Simulation summary

formula; space group; system; method; work function φ [eV]
ScNiGe (210) surface; Pnma; spin polarization neglected; r²SCAN; 4.19
Fe5Ge2B (112) surface; I4/mcm; -; r²SCAN; 4.50